DFT results

Compound & Case & Method & ¹³C hyperfine A-tensor eigenvalue closest to zero [MHz] & ¹³C hyperfine principal value A2 (intermediate in magnitude) [MHz] & A(¹³C) principal value (largest in magnitude) [MHz] & Core spin-polarisation contribution to the ¹³C Fermi contact term [MHz] \\
\hline
4H-carborundum & pair made of vanadium replacing Si and a Si antisite on the C site, 4H polytype, charge +2, spin 1/2, on the hexagonal site of C and the hexagonal site of Si, about Cs symmetry, nucleus: C with 4 Si at 1.86 to 1.89 Å, 4.03 Å from the atom with the most spin & HSE06 & 4.04 & 4.17 & 6.83 & -0.71 \\